Calculated properties

Q: What does HSE06 on r2SCAN geometries give for an O atom (bonded to 4 In; 3.16 Å from the defect) at an O vacancy holding one H (charge +1; as H on metal; the missing O was bonded to 2 In and 2 Zn; nearest metals Zn at 2.2 Å, In at 2.2 Å, Zn at 2.6 Å, Zn at 2.6 Å and In at 2.7 Å) in amorphous multicomponent oxide with In, Ga and Zn cations in a mole ratio of 5:1:6 (remark: such values missed their lab check; a learned potential made the glass)?
A: The C_Q(¹⁷O) is 4.05 MHz.

Q: What does DFT-r2SCAN give for an O atom (bonded to 3 In; 2.51 Å from the defect) at interstitial H (charge +1; as a hydroxyl; nearest metals In at 2.6 Å, In at 2.7 Å, Zn at 2.9 Å, In at 2.9 Å and In at 3.1 Å) in amorphous In-Ga-Zn oxide (In:Ga:Zn = 3:1:1) (remark: such values missed their lab check; a learned potential made the glass)?
A: The C_Q(¹⁷O) is 4.68 MHz and the asymmetry parameter of the nuclear quadrupole interaction is 0.20.

Task: estimate the LAK on r2SCAN geometries result for an O atom (bonded to 1 Ga and 2 Zn; 3.08 Å from the defect) at an O vacancy holding one H (charge -1; as H on metal; the missing O was bonded to 3 In; nearest metals In at 1.9 Å, In at 1.9 Å, In at 2.0 Å, Zn at 2.9 Å and Ga at 3.5 Å) in amorphous InGaZnO4 quenched at 3 K/ps (remark: such values missed their lab check; a learned potential made the glass; metals trap two of the electrons, and in HSE06 such forms are almost never as stable as charge +1; includes a lasting rearrangement of the glass).
Answer: C_Q(¹⁷O) 4.66 MHz

Q: What does DFT-r2SCAN give for an O atom (bonded to 3 In; 3.71 Å from the defect) at interstitial H (charge -1; as a hydroxyl; nearest metals In at 2.6 Å, In at 2.7 Å, In at 3.0 Å, In at 3.2 Å and In at 3.2 Å) in amorphous In2O3 (remark: such values missed their lab check; a learned potential made the glass; it may ionize in a larger cell; metals trap two of the electrons, and in HSE06 such forms are almost never as stable as charge +1; includes a lasting rearrangement of the glass)?
A: The C_Q(¹⁷O) is 4.59 MHz and the asymmetry parameter of the nuclear quadrupole interaction is 0.69.